Computed values

formula; case; method; remark; result
vacuum-separated ZrO2 (100) slab containing 6 cation planes and constructed from the non-centrosymmetric orthorhombic structure (space group Pca2_1); polar axis c, with 1 × (O added as a peroxide) on each face per 26 Å² cell; r²SCAN on r²SCAN+rVV10 geometries; "not checked against measurements; the bare film is only metastable; it may have no barrier to the lower form; only metastable"; adsorption energy per O atom as peroxide, relative to the bare film and O2 (negative if favorable) 0.064 eV
(001)-cut slab of θ-Al2O3 (C2/m) with 6 cationic layers and vacuum on both sides; indexed on a 11.8 × 2.9 × 5.6 Å cell, 2×1 cell, with 2 H2O taken up on each face per 34 Å² cell; LDA on r²SCAN+rVV10 geometries; the same calculation in r2SCAN+rVV10 missed its lab check; mean H2O uptake energy per molecule, relative to the adsorbate-free film (negative if downhill) -2.788 eV
vacuum-separated HfO2 (011) slab containing 8 cation planes and constructed from the non-centrosymmetric orthorhombic structure (space group Pca2_1); polar axis c, with 1 × (Cl⁻ added on the positive face and H⁺ added on the negative face) per 37 Å² cell; one-shot HSE06 on r²SCAN+rVV10 orbitals and geometries; "not checked against measurements; the bare film is only metastable"; energy of reaction of the pristine film with HCl, per charge pair formed on its faces (negative if exothermic) -3.169 eV
vacuum-separated Hf0.5Zr0.5O2 (001) slab containing 6 cation planes and constructed from the non-centrosymmetric orthorhombic structure (space group Pca2_1); polar axis c, Hf and Zr in alternate planes, 1×2 cell, with 1 × (O²⁻ added on the positive face and O²⁻ taken off on the negative face) per 53 Å² cell; PBEsol on r²SCAN+rVV10 geometries; "not checked against measurements; it may have no barrier to the lower form; rough, as the bare film leaves this phase; only metastable"; reaction energy ΔEr for placing charges on the bare slab's two surfaces (per pair, exothermic if negative) 2.700 eV